Q: What does DFT (r2SCAN) give for RuGd<sub>2</sub>Si<sub>2</sub> (C2/m, #12)?
A: The volume per atom is 20.2 A^3/atom.

Task: estimate the r2SCAN shifted to the HSE06 gap result for Cs4WF10 (I4).
Answer: threshold energy for direct absorption of 1 per micrometer 3.91 eV, calculated onset–gap separation (E<sub>onset</sub> − E<sub>gap</sub>) 0.06 eV, threshold energy for direct absorption of 10 per micrometer 6.46 eV, direct contribution to the absorption coefficient at 589 nm 0.00 per μm and theoretical maximum power conversion efficiency of a 0.5 μm thick solar cell from direct absorption 0.1 %

Q: What does DFT (r2SCAN) give for NdNaS<sub>2</sub> (R-3m, #166)?
A: The m<sub>e</sub>* (DOS) is 1.3 m_0, the effective density of states for electrons at T = 300 K is 3.9e+19 per cm³, the energy distance from the lowest conduction band to the next is 2.56 eV, the hole eff. mass is 1.4 m_0, the density-of-states mass m<sub>d</sub>* for holes is 4.3 m_0 and the 300 K effective density of valence-band states N<sub>V</sub> is 2.2e+20 per cm³.

Task: estimate the DFT (r2SCAN) result for Pt<sub>4</sub>Zr<sub>3</sub> (R-3, #148).
Answer: density of states at the Fermi energy including spin-orbit interaction 0.53 per eV per atom and cohesive energy per atom with spin-orbit coupling (SOC) 6.47 eV/atom